{"formula": "Mn adatom on pristine freestanding monolayer h-BN", "case": "at the highest point of the minimum-energy path through the sheet", "xc": "r²SCAN+rVV10", "E_def(sheet) [eV]": 11.91}
{"formula": "atomic H adsorbed on Si(111), with one CH3 on each top Si atom", "case": "0.87 adsorbates per nm²", "xc": "r²SCAN+rVV10", "remark": "the gap nearly closes, so it's sensitive to the cell and method; at best metastable, as a reacted form is lower in r2SCAN+rVV10; a bond of the surface opens", "E_def,surf [eV]": 1.75, "interaction energy (E_int) of the distorted fragments, adsorbate and surface [eV]": -2.23, "ΔEc,nl on adsorption (nonlocal dispersion term) [eV]": -0.03, "ΔZPE_ads [eV]": 0.17, "highest harmonic vibrational frequency of the adsorbate [cm^-1]": 1614}